DFT results

compound  space group  system  measured  method  remark  result
trigonal MgInCoCl6  P312  -  -  HSE12s  -  computed smallest direct gap 1.887 eV
tetragonal Y5NiSe4  I4/m  -  -  PBEsol  -  volume 22.8 Å³/atom
Mg2ZrTaN4  Imma  Imma order with 46% unlike pairs  -  r²SCAN+SOC  doubtful: it includes the strain energy of another functional's geometry  formation energy -1.43 eV/atom
tetragonal CaCu6Si2  P4/mmm  -  -  PBEsol  -  bulk modulus 121 GPa
orthorhombic GeO2  Pbca  -  GeO2 (phase not stated): formation enthalpy = -538 kJ/mol (298 K)  HSE06  doubtful: it includes the strain energy of another functional's geometry  formation energy -1.69 eV/atom
triclinic C16H8N2  P-1  pressurized to 2 GPa  -  HSE06+D3  -  computed smallest direct gap 2.037 eV
tetragonal TlAlPo2  I4/mcm  -  -  rSCAN  -  hole mass (harmonic mean over directions) 0.492 m_e
trigonal NbRe2S4Se2  P3m1  -  -  vdW-DF2  -  density of states within about 0.2 eV of the Fermi level 0.713 states/eV per atom